Relaxed structures from a DFT study of these cases:
- a C vacancy with added 2 H near the interface of SiO2 on the polar faces of 4H-SiC
- a C vacancy near the interface of SiO2 on the polar faces of 4H-SiC

They can include metastable forms and reference structures, such as a clean host or a free molecule. Learned potentials proposed many of the starting structures, and made any amorphous part.

A periodic cell (C90H10O63Si120, charge +1, net moment 1 μB), relaxed in r2SCAN:
283
Lattice="11.0972 0 0 -0.4268 11.089 0 -0.8096 0.6209 25.9901" pbc="T T T"
C 4.072 4.632 0.494
C 4.939 1.632 0.631
C 3.182 7.621 0.612
C 10.862 0.104 0.743
C 7.972 1.035 0.714
C 1.895 2.378 0.741
C 0.982 5.298 0.712
C 6.17 6.86 0.682
C 8.289 9.02 0.684
C 2.327 10.554 0.739
C 10.024 3.046 0.767
C 7.044 3.886 0.756
C 9.195 6.063 0.798
C 0.195 8.284 0.787
C 5.314 9.811 0.766
Si 3.634 2.896 1.213
Si 2.765 5.851 1.151
Si 7.046 10.315 1.244
Si 6.607 2.171 1.32
Si 5.75 5.128 1.272
Si 7.865 7.316 1.333
Si 4.889 8.08 1.312
Si 1.906 8.813 1.322
Si 4.043 11.038 1.337
Si 1.469 0.655 1.356
Si 0.615 3.575 1.362
Si 8.75 4.315 1.365
Si -0.214 6.581 1.418
Si 9.995 9.493 1.357
Si 9.646 1.357 1.469
C 3.629 2.896 3.145
C 2.762 5.841 3.113
C 1.48 0.663 3.241
C 6.609 2.148 3.212
C 0.629 3.606 3.246
C 8.749 4.357 3.24
C 5.741 5.11 3.177
C 7.888 7.315 3.221
C 4.891 8.066 3.201
C 1.915 8.801 3.217
C 10.013 9.516 3.244
C 7.048 10.305 3.17
C 4.046 11.03 3.221
C 9.619 1.381 3.306
C -0.209 6.569 3.277
Si 6.186 0.422 3.825
Si 3.195 1.174 3.828
Si 5.322 3.385 3.811
Si 2.349 4.125 3.797
Si 7.449 5.59 3.835
Si 4.46 6.336 3.805
Si 1.508 7.069 3.837
Si 6.603 8.566 3.816
Si 3.618 9.299 3.839
Si 0.225 1.891 3.898
Si 8.322 2.631 3.851
Si 10.457 4.842 3.873
Si 9.593 7.8 3.872
Si 0.631 10.022 3.862
Si 8.739 10.746 3.875
C 6.188 0.412 5.721
C 3.197 1.168 5.738
C 8.333 2.634 5.727
C 5.327 3.378 5.717
C 2.35 4.128 5.716
C 7.452 5.591 5.736
C 4.465 6.338 5.72
C 1.505 7.073 5.744
C 6.601 8.56 5.724
C 3.618 9.293 5.739
C 0.219 1.894 5.78
C 10.456 4.85 5.76
C 9.595 7.804 5.762
C 0.634 10.027 5.766
C 8.738 10.752 5.764
Si 6.628 2.141 6.299
Si 3.618 2.896 6.342
Si 5.739 5.105 6.346
Si 4.052 11.013 6.339
Si 1.497 0.666 6.389
Si 9.599 1.393 6.362
Si 0.65 3.627 6.366
Si 8.741 4.359 6.353
Si 2.773 5.842 6.372
Si -0.206 6.578 6.362
Si 7.874 7.323 6.351
Si 4.896 8.062 6.357
Si 1.92 8.798 6.38
Si 10.021 9.529 6.386
Si 7.028 10.272 6.372
C 9.599 1.39 8.244
C 6.648 2.135 8.161
C 8.74 4.357 8.244
C 5.73 5.103 8.246
C -0.205 6.585 8.247
C 7.867 7.328 8.235
C 4.054 11.01 8.246
C 1.497 0.672 8.294
C 3.617 2.888 8.255
C 0.654 3.629 8.255
C 2.768 5.837 8.285
C 4.895 8.062 8.266
C 1.923 8.805 8.285
C 10.02 9.534 8.278
C 7.025 10.275 8.277
Si 4.947 1.665 8.711
Si 10.046 3.106 8.842
Si 7.002 3.847 8.814
Si 9.168 6.113 8.824
Si 7.898 0.912 8.878
Si 1.916 2.403 8.921
Si 4.036 4.595 8.917
Si 1.055 5.348 8.909
Si 6.169 6.824 8.886
Si 3.196 7.564 8.915
Si 0.208 8.305 8.899
Si 8.305 9.04 8.898
Si 5.32 9.785 8.908
Si 2.358 10.537 8.91
Si -0.649 11.262 8.902
H 5.259 1.696 10.184
C 10.025 3.093 10.711
C 6.943 3.792 10.686
C 9.15 6.107 10.679
C 7.913 0.89 10.806
C 1.842 2.425 10.841
C 4.02 4.567 10.848
C 1.037 5.347 10.828
C 6.157 6.807 10.793
C 3.192 7.563 10.832
C 0.2 8.304 10.796
C 8.296 9.03 10.8
C 5.315 9.79 10.829
C 2.371 10.567 10.817
C -0.656 11.264 10.802
Si 8.711 4.342 11.109
Si 1.466 0.682 11.431
Si 5.751 5.064 11.411
Si -0.268 6.567 11.407
Si 7.874 7.287 11.399
Si 1.902 8.802 11.438
Si 10.011 9.538 11.407
Si 9.608 1.418 11.46
H 4.231 1.681 11.546
Si 6.733 2.114 11.514
Si 0.553 3.64 11.472
Si 2.74 5.844 11.48
Si 4.896 8.042 11.484
Si 7.032 10.262 11.451
Si 4.033 10.899 11.618
Si 3.408 2.978 11.662
C 8.708 4.336 12.836
C 1.466 0.683 13.289
C 5.792 5.074 13.288
C -0.304 6.54 13.311
C 7.884 7.268 13.297
C 1.866 8.805 13.312
C 10.004 9.56 13.277
C 7.01 10.276 13.339
C 9.569 1.451 13.441
C 6.59 2.167 13.412
C 0.531 3.635 13.43
C 2.756 5.864 13.388
C 4.904 8.052 13.427
C 4.002 10.967 13.486
C 3.516 2.959 13.582
Si 7.613 5.44 13.818
Si 8.347 2.886 13.914
Si 10.168 4.803 13.868
Si 1.396 7.084 13.922
Si 9.577 7.818 13.869
Si 0.6 10.049 13.912
Si 6.165 0.412 14.007
Si 3.132 1.151 14.029
Si 0.206 1.879 14.019
Si 5.32 3.424 14.006
Si 4.532 6.296 13.95
Si 6.65 8.521 13.986
Si 8.719 10.774 13.951
Si 2.185 4.228 14.121
Si 3.535 9.193 14.088
C 8.703 4.423 15.167
H 1.24 7.168 15.369
O 9.519 7.95 15.498
O 6.067 0.43 15.616
O 2.934 1.01 15.649
O 5.521 3.628 15.628
O 4.768 6.156 15.574
O 6.973 8.567 15.614
O 0.642 10.215 15.557
O 8.72 10.52 15.58
O 0.415 1.666 15.674
O 1.882 4.532 15.714
O 3.299 8.917 15.69
Si 8.47 9.011 16.161
Si 1.498 0.541 16.267
H 8.686 4.462 16.253
Si 5.157 4.912 16.557
H 10.398 1.804 17.129
O 2.414 6.755 17.149
Si 6.218 0.746 17.184
Si 2.352 5.141 17.154
Si 3.063 8.242 17.167
O 7.441 1.788 17.331
O 3.833 4.546 17.402
O 6.236 5.295 17.686
O 8.736 8.963 17.725
O 4.875 1.452 17.766
O 4.536 8.172 17.808
O 6.074 10.401 17.895
O 1.19 11.509 17.862
O 10.006 1.543 17.972
O 2.085 9.123 18.101
Si 8.594 2.165 18.404
O 1.472 4.581 18.383
O 8.706 3.788 18.52
O 8.936 6.489 18.715
Si 5.564 9.064 18.668
Si 8.376 7.992 18.968
Si 1.459 10.335 18.98
O 6.764 8.064 19.076
Si 4.543 2.211 19.168
O 2.978 2.592 19.293
Si 5.868 5.042 19.289
O 5.472 3.485 19.424
Si 8.694 5.083 19.5
Si 1.87 3.688 19.694
O 0.039 10.015 19.662
O 8.144 1.459 19.789
H 4.813 5.93 19.767
O 4.817 9.55 19.998
O 0.518 2.979 20.235
O 7.22 5.231 20.157
O 2.48 10.683 20.206
O 4.959 1.159 20.312
O 9.029 8.596 20.301
O 9.802 4.872 20.648
Si 4.038 10.766 20.699
Si 10.075 9.701 20.839
O 2.435 4.636 20.909
Si 8.656 1.175 21.291
Si -0.529 3.608 21.318
O 9.246 11.001 21.325
O 9.495 2.492 21.743
O 1.057 6.706 21.749
O -0.231 9.038 22.086
O 7.339 0.93 22.216
Si 1.645 5.256 22.19
O 4.51 10.662 22.244
O 0.396 4.235 22.516
Si 0.198 7.645 22.754
Si 5.62 11.519 23.077
O 9.97 6.8 23.191
O 2.527 5.528 23.519
O 5.228 1.572 23.839
O 1.145 7.92 24.046
O 8.839 4.462 24.087
O 4.101 3.701 24.206
O 9.786 2.032 24.306
O 5.091 5.984 24.3
O 3.946 8.176 24.254
O 6.69 8.241 24.259
O 2.403 10.114 24.32
O 8.716 10.374 24.314
O 6.164 10.647 24.312
O 0.008 11.225 24.314
O 2.622 1.583 24.352
Si 9.599 5.878 24.457
Si 3.685 5.179 24.597
Si 4.072 2.207 24.738
Si 5.333 7.509 24.801
Si 2.453 8.558 24.751
Si 7.328 9.663 24.82
Si 1.507 11.313 24.884
Si 9.643 11.621 24.867
Si 8.812 3.12 25.026
O 7.462 2.135 25.307
O -0.085 5.661 25.273
O 8.562 6.771 25.341
H 1.003 3.01 25.636
H 6.266 4.499 25.652
H -0.635 8.856 25.682
H 4.47 10.44 25.663

A periodic cell (C90H10O63Si120), relaxed in r2SCAN:
283
Lattice="11.0972 0 0 -0.4268 11.089 0 -0.8096 0.6209 25.9901" pbc="T T T"
C 4.074 4.626 0.494
C 4.941 1.626 0.629
C 3.184 7.614 0.61
C 10.864 0.097 0.743
C 7.975 1.028 0.713
C 1.897 2.371 0.74
C 0.984 5.29 0.712
C 6.173 6.851 0.68
C 8.291 9.012 0.682
C 2.329 10.548 0.736
C 10.026 3.04 0.766
C 7.047 3.879 0.755
C 9.197 6.055 0.798
C 0.195 8.275 0.784
C 5.316 9.803 0.762
Si 3.636 2.889 1.216
Si 2.766 5.845 1.154
Si 7.048 10.307 1.246
Si 6.609 2.164 1.322
Si 5.753 5.12 1.276
Si 7.868 7.308 1.336
Si 4.892 8.072 1.312
Si 1.907 8.806 1.322
Si 4.045 11.03 1.337
Si 1.471 0.649 1.357
Si 0.616 3.568 1.364
Si 8.751 4.307 1.37
Si -0.212 6.573 1.421
Si 9.997 9.486 1.359
Si 9.647 1.351 1.472
C 3.63 2.89 3.142
C 2.762 5.836 3.108
C 1.481 0.657 3.238
C 6.611 2.139 3.209
C 0.627 3.599 3.243
C 8.749 4.348 3.242
C 5.743 5.101 3.175
C 7.89 7.305 3.22
C 4.894 8.056 3.195
C 1.915 8.793 3.211
C 10.015 9.508 3.243
C 7.052 10.296 3.166
C 4.048 11.021 3.215
C 9.62 1.374 3.307
C -0.209 6.561 3.276
Si 6.189 0.413 3.826
Si 3.197 1.166 3.829
Si 5.324 3.376 3.814
Si 2.347 4.121 3.796
Si 7.45 5.581 3.841
Si 4.461 6.327 3.808
Si 1.508 7.064 3.84
Si 6.606 8.557 3.818
Si 3.619 9.287 3.836
Si 0.226 1.884 3.903
Si 8.321 2.622 3.86
Si 10.455 4.834 3.88
Si 9.595 7.793 3.877
Si 0.634 10.016 3.865
Si 8.742 10.738 3.879
C 6.192 0.398 5.713
C 3.2 1.161 5.73
C 8.329 2.623 5.734
C 5.328 3.368 5.713
C 2.342 4.128 5.703
C 7.451 5.581 5.737
C 4.466 6.326 5.716
C 1.502 7.069 5.741
C 6.604 8.55 5.72
C 3.62 9.276 5.724
C 0.22 1.889 5.781
C 10.449 4.842 5.765
C 9.596 7.799 5.761
C 0.638 10.023 5.764
C 8.742 10.744 5.761
Si 6.624 2.124 6.313
Si 3.61 2.899 6.332
Si 4.055 10.993 6.327
Si 1.502 0.663 6.394
Si 9.6 1.384 6.373
Si 0.648 3.623 6.373
Si 8.734 4.347 6.37
Si 5.739 5.093 6.354
Si 2.771 5.838 6.373
Si -0.207 6.572 6.37
Si 7.877 7.314 6.357
Si 4.9 8.049 6.357
Si 1.924 8.794 6.384
Si 10.027 9.524 6.391
Si 7.034 10.262 6.376
C 9.599 1.38 8.25
C 6.631 2.107 8.175
C 3.601 2.903 8.217
C 5.73 5.088 8.248
C -0.207 6.582 8.25
C 7.873 7.316 8.234
C 4.063 10.982 8.204
C 1.508 0.674 8.292
C 0.649 3.628 8.257
C 8.725 4.338 8.257
C 2.764 5.841 8.277
C 4.904 8.046 8.257
C 1.93 8.809 8.283
C 10.032 9.531 8.276
C 7.039 10.261 8.271
Si 4.9 1.646 8.673
Si 6.976 3.811 8.848
Si 9.166 6.095 8.833
Si 7.896 0.895 8.901
Si 1.923 2.411 8.923
Si 10.043 3.098 8.852
Si 4.029 4.601 8.918
Si 1.055 5.348 8.912
Si 6.176 6.807 8.893
Si 3.203 7.567 8.916
Si 0.221 8.305 8.904
Si 8.321 9.028 8.901
Si 5.337 9.767 8.907
Si 2.384 10.546 8.918
Si -0.635 11.26 8.91
H 4.93 1.637 10.118
C 10.03 3.083 10.716
C 6.884 3.693 10.715
C 9.15 6.074 10.683
C 7.942 0.859 10.817
C 1.874 2.45 10.845
C 3.999 4.652 10.841
C 1.041 5.356 10.825
C 6.18 6.774 10.794
C 3.206 7.592 10.825
C 0.239 8.315 10.795
C 8.342 9.004 10.799
C 5.378 9.719 10.815
C 2.477 10.631 10.819
C -0.611 11.267 10.806
Si 8.674 4.289 11.115
Si 1.531 0.7 11.426
Si 5.752 5.035 11.412
Si -0.26 6.569 11.403
Si 7.891 7.267 11.397
Si 1.959 8.861 11.428
Si 10.048 9.539 11.405
Si 7.074 10.228 11.441
Si 9.619 1.404 11.46
H 4.473 2.075 11.547
Si 0.562 3.646 11.469
Si 2.739 5.89 11.472
Si 4.925 8.027 11.471
Si 6.581 1.914 11.566
Si 4.268 11.021 11.59
Si 3.427 3.08 11.675
C 8.706 4.327 12.84
C 1.49 0.696 13.287
C 5.796 5.07 13.297
C -0.292 6.545 13.306
C 7.898 7.263 13.297
C 1.889 8.825 13.301
C 10.026 9.562 13.278
C 7.03 10.269 13.339
C 9.586 1.449 13.443
C 0.538 3.645 13.428
C 2.76 5.883 13.387
C 4.92 8.053 13.419
C 6.615 2.157 13.482
C 4.037 10.983 13.49
C 3.511 2.994 13.615
Si 7.62 5.435 13.819
Si 8.349 2.878 13.92
Si 10.172 4.806 13.859
Si 4.538 6.303 13.945
Si 1.41 7.107 13.91
Si 9.591 7.82 13.864
Si 0.624 10.062 13.903
Si 8.736 10.773 13.947
Si 6.184 0.406 14.041
Si 3.161 1.165 14.018
Si 0.223 1.886 14.008
Si 5.331 3.419 14.026
Si 6.663 8.519 13.978
Si 2.186 4.246 14.129
Si 3.559 9.222 14.066
C 8.723 4.427 15.167
H 1.248 7.205 15.357
O 9.533 7.949 15.498
O 2.958 1.019 15.647
O 4.764 6.169 15.578
O 6.983 8.559 15.614
O 0.663 10.224 15.552
O 8.735 10.516 15.582
O 0.431 1.675 15.671
O 5.529 3.64 15.653
O 1.862 4.569 15.722
O 3.319 8.929 15.677
O 5.672 11.441 15.657
Si 8.479 9.006 16.152
Si 1.519 0.553 16.252
H 8.718 4.482 16.253
Si 5.155 4.929 16.56
H 10.4 1.784 17.109
Si 3.082 8.263 17.148
Si 6.232 0.735 17.203
Si 2.351 5.168 17.153
O 2.422 6.78 17.161
O 7.442 1.794 17.341
O 3.829 4.566 17.41
O 6.229 5.316 17.699
O 8.728 8.956 17.723
O 4.882 1.448 17.769
O 4.553 8.191 17.802
O 1.623 0.435 17.855
O 10.015 1.552 17.966
O 6.098 10.419 17.968
O 2.113 9.147 18.096
Si 8.604 2.169 18.4
O 1.478 4.607 18.394
O 8.712 3.791 18.531
O 8.934 6.489 18.726
Si 5.567 9.066 18.691
Si 8.374 7.994 18.969
Si 1.468 10.35 18.966
O 6.764 8.064 19.107
Si 4.545 2.213 19.163
O 2.981 2.598 19.292
Si 5.864 5.047 19.294
O 5.471 3.488 19.427
Si 8.69 5.083 19.508
Si 1.877 3.698 19.689
O 0.05 10.017 19.653
O 8.161 1.464 19.79
H 4.811 5.929 19.789
O 4.795 9.533 20.018
O 0.522 2.991 20.232
O 7.217 5.228 20.166
O 2.475 10.701 20.209
O 4.962 1.161 20.311
O 9.038 8.599 20.298
O 9.795 4.874 20.662
Si 4.034 10.77 20.701
Si 10.087 9.702 20.829
O 2.444 4.632 20.917
Si 8.668 1.175 21.29
Si -0.525 3.611 21.319
O 9.259 11.001 21.324
O 9.508 2.488 21.749
O 1.058 6.702 21.749
O -0.223 9.035 22.079
O 7.349 0.928 22.215
Si 1.651 5.253 22.193
O 4.509 10.674 22.247
O 0.401 4.234 22.519
Si 0.2 7.642 22.752
Si 5.626 11.522 23.076
O 9.97 6.799 23.192
O 2.528 5.53 23.524
O 5.239 1.578 23.841
O 1.146 7.916 24.043
O 8.845 4.454 24.085
O 4.092 3.696 24.202
O 2.63 1.571 24.346
O 9.79 2.026 24.307
O 5.093 5.977 24.298
O 3.948 8.168 24.252
O 6.69 8.237 24.257
O 2.404 10.105 24.317
O 8.718 10.369 24.313
O 6.169 10.643 24.306
O 0.011 11.22 24.313
Si 9.601 5.872 24.458
Si 3.686 5.174 24.602
Si 4.076 2.203 24.739
Si 5.335 7.502 24.802
Si 2.455 8.551 24.751
Si 7.329 9.659 24.82
Si 1.511 11.306 24.884
Si 9.646 11.615 24.869
Si 8.815 3.114 25.029
O 7.467 2.127 25.305
O -0.083 5.659 25.271
O 8.559 6.759 25.34
H 1.004 3.005 25.634
H 6.27 4.493 25.65
H -0.637 8.846 25.679
H 4.472 10.431 25.659

A periodic cell (C90H10O63Si120, charge -2), relaxed in r2SCAN:
283
Lattice="11.0972 0 0 -0.4268 11.089 0 -0.8096 0.6209 25.9901" pbc="T T T"
C 4.067 4.637 0.49
C 4.937 1.636 0.628
C 3.176 7.627 0.608
C 10.857 0.111 0.743
C 7.967 1.042 0.716
C 1.891 2.383 0.738
C 0.978 5.302 0.71
C 6.164 6.863 0.68
C 8.282 9.027 0.683
C 2.323 10.561 0.737
C 10.019 3.053 0.763
C 7.039 3.891 0.755
C 9.188 6.068 0.794
C 0.188 8.289 0.78
C 5.309 9.816 0.762
Si 3.63 2.898 1.225
Si 2.759 5.855 1.161
Si 6.603 2.176 1.334
Si 5.745 5.13 1.284
Si 7.86 7.321 1.341
Si 4.884 8.086 1.321
Si 1.9 8.819 1.329
Si 7.039 10.321 1.259
Si 4.04 11.043 1.349
Si 1.466 0.663 1.366
Si 0.611 3.579 1.369
Si 8.742 4.319 1.376
Si -0.22 6.586 1.421
Si 9.99 9.499 1.366
Si 9.639 1.365 1.479
C 3.625 2.9 3.141
C 2.756 5.847 3.102
C 1.475 0.669 3.238
C 6.602 2.151 3.212
C 0.622 3.61 3.238
C 8.741 4.358 3.239
C 5.735 5.112 3.174
C 7.882 7.319 3.215
C 4.885 8.071 3.195
C 1.91 8.807 3.209
C 10.007 9.521 3.24
C 7.042 10.311 3.17
C 4.041 11.036 3.218
C 9.611 1.387 3.306
C -0.217 6.573 3.268
Si 6.178 0.429 3.849
Si 3.192 1.179 3.847
Si 5.316 3.386 3.832
Si 2.342 4.13 3.808
Si 7.443 5.594 3.847
Si 4.455 6.34 3.815
Si 1.501 7.075 3.842
Si 6.598 8.571 3.828
Si 0.218 1.896 3.91
Si 8.308 2.633 3.877
Si 10.45 4.845 3.881
Si 9.587 7.805 3.88
Si 3.613 9.305 3.853
Si 0.626 10.029 3.872
Si 8.733 10.752 3.889
C 6.181 0.414 5.726
C 3.193 1.173 5.736
C 8.311 2.633 5.74
C 5.32 3.38 5.719
C 2.342 4.134 5.699
C 7.446 5.595 5.73
C 4.459 6.341 5.71
C 1.496 7.079 5.729
C 6.597 8.564 5.719
C 3.615 9.299 5.731
C 0.211 1.899 5.776
C 10.445 4.854 5.751
C 9.589 7.81 5.755
C 0.63 10.034 5.758
C 8.733 10.756 5.76
Si 1.497 0.675 6.404
Si 9.588 1.399 6.381
Si 6.596 2.135 6.369
Si 3.616 2.897 6.377
Si 0.646 3.634 6.373
Si 8.731 4.358 6.369
Si 5.733 5.104 6.362
Si 2.764 5.846 6.373
Si -0.212 6.582 6.368
Si 7.869 7.326 6.361
Si 4.889 8.066 6.366
Si 1.918 8.804 6.386
Si 10.019 9.536 6.396
Si 7.021 10.279 6.391
Si 4.049 11.027 6.386
C 9.592 1.392 8.244
C 6.609 2.124 8.213
C 3.603 2.908 8.233
C 0.643 3.638 8.242
C 8.732 4.357 8.235
C 5.729 5.102 8.237
C -0.211 6.59 8.238
C 7.867 7.33 8.229
C 4.051 11.009 8.244
C 1.499 0.679 8.284
C 2.758 5.852 8.26
C 4.896 8.059 8.252
C 1.917 8.808 8.267
C 10.022 9.541 8.271
C 7.026 10.278 8.271
Si 10.04 3.111 8.847
Si 6.989 3.83 8.85
Si 9.164 6.107 8.829
Si 7.879 0.922 8.915
Si 1.925 2.422 8.921
Si 4.023 4.604 8.914
Si 1.056 5.353 8.904
Si 6.167 6.819 8.891
Si 3.195 7.574 8.911
Si 0.212 8.311 8.899
Si 8.306 9.046 8.902
Si 5.314 9.789 8.922
Si 2.372 10.54 8.927
Si -0.642 11.274 8.909
Si 4.89 1.666 8.982
C 10.037 3.098 10.705
C 6.964 3.775 10.691
C 9.159 6.099 10.675
C 7.919 0.89 10.81
C 1.871 2.45 10.816
C 4.004 4.653 10.81
C 1.044 5.358 10.811
C 6.173 6.801 10.786
C 3.197 7.585 10.814
C 0.217 8.307 10.786
C 8.322 9.027 10.793
C 5.347 9.75 10.812
C 2.403 10.554 10.802
C -0.633 11.277 10.797
Si 8.694 4.319 11.11
Si 1.525 0.691 11.398
Si 9.595 1.421 11.443
Si 0.585 3.637 11.448
Si 5.765 5.043 11.384
Si 2.755 5.868 11.448
Si -0.258 6.571 11.39
Si 7.886 7.285 11.384
Si 1.936 8.843 11.412
Si 10.034 9.547 11.39
Si 7.039 10.267 11.427
Si 6.492 1.98 11.503
Si 4.912 8.056 11.456
Si 4.196 11.112 11.541
H 3.886 1.423 11.613
H 5.089 2.684 11.624
Si 3.552 2.956 11.565
C 8.734 4.331 12.837
C 1.5 0.688 13.269
C 5.813 5.065 13.281
C -0.28 6.542 13.294
C 7.906 7.267 13.287
C 1.89 8.806 13.294
C 10.03 9.561 13.267
C 7.036 10.269 13.328
C 9.601 1.45 13.426
C 0.559 3.638 13.412
C 2.775 5.87 13.364
C 4.925 8.044 13.41
C 6.663 2.157 13.491
C 4.037 10.947 13.496
C 3.549 2.964 13.564
Si 7.637 5.432 13.805
Si 9.602 7.818 13.844
Si 8.362 2.873 13.909
Si 10.195 4.802 13.852
Si 4.551 6.29 13.917
Si 1.424 7.089 13.891
Si 0.635 10.055 13.879
Si 8.738 10.779 13.923
Si 6.183 0.413 13.996
Si 3.188 1.153 13.979
Si 0.236 1.879 13.979
Si 5.354 3.395 13.985
Si 6.666 8.522 13.956
Si 3.568 9.218 14.048
Si 2.232 4.212 14.072
C 8.755 4.437 15.163
H 1.262 7.164 15.342
O 9.544 7.949 15.484
O 0.674 10.215 15.538
O 2.961 1.03 15.625
O 5.529 3.631 15.633
O 4.756 6.161 15.566
O 6.988 8.558 15.604
O 8.743 10.521 15.568
O 5.682 11.428 15.634
O 0.425 1.664 15.658
O 1.925 4.53 15.691
O 3.317 8.898 15.672
Si 8.486 9.009 16.12
Si 1.531 0.551 16.215
H 8.752 4.502 16.248
Si 5.165 4.917 16.527
H 10.39 1.735 17.059
Si 2.376 5.138 17.118
Si 3.078 8.237 17.129
Si 6.225 0.73 17.164
O 2.424 6.752 17.172
O 7.43 1.793 17.342
O 3.857 4.561 17.423
O 6.244 5.304 17.674
O 8.737 8.958 17.701
O 4.878 1.445 17.75
O 4.542 8.178 17.812
O 1.209 11.513 17.829
O 10.017 1.549 17.936
O 6.084 10.422 17.961
O 2.104 9.116 18.092
Si 8.608 2.161 18.375
O 1.49 4.574 18.36
O 8.722 3.782 18.528
O 8.944 6.488 18.716
Si 5.568 9.061 18.672
Si 8.382 7.996 18.938
Si 1.478 10.343 18.935
Si 4.556 2.207 19.142
O 6.773 8.064 19.088
O 2.992 2.586 19.305
Si 5.866 5.04 19.259
O 5.48 3.481 19.424
Si 8.69 5.081 19.49
Si 1.882 3.691 19.666
O 0.063 10.03 19.65
O 8.18 1.461 19.777
H 4.817 5.922 19.762
O 4.82 9.521 20.022
O 7.215 5.228 20.144
O 0.525 2.99 20.22
O 2.493 10.692 20.18
O 4.981 1.153 20.29
O 9.049 8.598 20.273
O 9.791 4.872 20.653
Si 4.047 10.764 20.678
Si 10.093 9.701 20.811
O 2.437 4.637 20.897
Si 8.672 1.172 21.277
Si -0.523 3.609 21.302
O 9.257 10.992 21.32
O 9.517 2.482 21.742
O 1.055 6.701 21.744
O -0.225 9.032 22.068
O 7.348 0.935 22.201
Si 1.651 5.251 22.179
O 4.506 10.682 22.234
O 0.402 4.231 22.504
Si 0.198 7.642 22.747
Si 5.622 11.532 23.064
O 9.967 6.802 23.187
O 2.529 5.524 23.51
O 5.231 1.587 23.826
O 1.148 7.919 24.034
O 8.841 4.462 24.079
O 4.1 3.706 24.204
O 2.63 1.581 24.344
O 9.779 2.037 24.306
O 5.082 5.994 24.291
O 3.94 8.184 24.251
O 6.678 8.253 24.258
O 2.387 10.116 24.313
O 8.711 10.383 24.314
O 6.165 10.658 24.295
O 0.005 11.241 24.312
Si 9.595 5.88 24.458
Si 3.681 5.182 24.605
Si 4.077 2.212 24.743
Si 5.325 7.516 24.809
Si 2.447 8.563 24.757
Si 7.321 9.675 24.826
Si 1.504 11.32 24.891
Si 9.64 11.628 24.877
Si 8.807 3.125 25.034
O 7.456 2.142 25.303
O -0.088 5.673 25.265
O 8.548 6.765 25.332
H 1 3.015 25.633
H 6.261 4.5 25.651
H -0.643 8.864 25.676
H 4.467 10.447 25.66
